First-principles data

CoCl2 [I-42d]; r²SCAN+rVV10; magnetic moment: 0.00 Bohr magnetons per atom